TiW2Al6 (space group C222), at 9 GPa | PBEsol | DOS near EF (about ±0.2 eV): 0.774 states/eV per atom
ZrRu2Sn (space group Fm-3m) | LDA | incompressibility: 224 GPa
Rh2NiCuAl4 (space group Amm2) | SevenNet-l3i5 (machine-learned potential) | volume: 13 Å^3/atom
MgZn5Se2Te4 (space group P3m1) | AM05 | formation enthalpy: -0.5 eV atom⁻¹
MnBiO (space group R-3m) | PBEsol (remark: doubtful) | spin polarization near the Fermi level: 48.00 %
SrHfO3 (space group P63/mmc) | r2SCAN | conduction-band effective mass: 0.58 m_0
SrHg2Ga2 (space group P4/nmm), -1% biaxial strain in the (110) plane | BEEF-vdW | computed electronic band gap: 0.0 eV
Pb2Mg5S4Se3 (space group R3m) | PET-MAD-S 1.6+D3(BJ) (machine-learned potential) (remark: without LO-TO splitting) | highest optical phonon frequency at Γ: 378 1/cm
CeZnIn (space group P6_3/mmc) | HSE06 (remark: doubtful: the run may have ended in a false, metastable or unconverged electronic or spin state) | volume: 24 Å^3/atom
Sn3Pb5O8 (space group I4mm) | rSCAN | hole effective mass (harmonic mean over directions): 1.753 m_0 | median photon energy hν for optical transitions: 4.940 eV
Hf2Pt3SSe9 (space group Cm) | r2SCAN+rVV10 (remark: doubtful: it includes the strain energy of another functional's geometry) | formation enthalpy: -0.9 eV atom⁻¹
TmFeRhPb4 (space group Pnma) | PBE | lattice parameter a: 20.66 Å | unit-cell parameter b: 3.639 Å | unit-cell edge length c: 9.040 Å
Ti2TaMoGeSi (space group Pm), +1.2% shear strain between [001] and [010] | r2SCAN | mean nearest-neighbour (NN) spacing: 2.560 Å | shortest Ta–neighbor distance in the first coordination shell: 2.612 Å | distance from tantalum to the furthest atom in its first coordination sphere: 2.713 Å
SnSi3Sb4S4 (space group P1) | PET-OMat-S+D3(BJ) (machine-learned potential) | formation enthalpy: -0.2 eV atom⁻¹
BaSiO3 (space group P2_12_12_1), +2.4% biaxial strain in the (001) plane, other dimensions held | HSE06 | onset of the high-absorption region (α ≥ 10/μm): 7.320 eV | reflectivity R(λ = 589 nm): 6.064 % | real part of the complex refractive index at 589 nm: 1.653 | extinction coefficient k at 589 nm: 0.000 | real part of the complex refractive index at 193 nm: 1.896 | extinction coefficient k at 193 nm: 0.008; vs expt.: unstrained BaSiO3 (P212121): refractive index 1.67
CuIrBr6 (space group C2/m) | optPBE-vdW (remark: doubtful: it includes the strain energy of another functional's geometry) | formation enthalpy: -0.5 eV atom⁻¹